compound & case & functional & substitution energy [eV] \\
\hline
B20 PtAl & Sn substituting for Al, 1/16 substitution & r2SCAN & 1.85 \\